DFT-PBE predicts that Pb2ZrTiO6 in Pmm2 (-2.25% biaxial strain in the (100) plane, other dimensions held) has an energy relative to the unstrained cell of 12.18 meV/atom and a mean in-plane stress, positive in tension of -6.378 GPa. DFT-PBE predicts that wurtzite ZnS in P6_3mc (-1% equibiaxial strain in (10-10)) has an energy relative to the unstrained cell of 1.762 meV/atom and a mean in-plane stress, positive in tension of -1.325 GPa.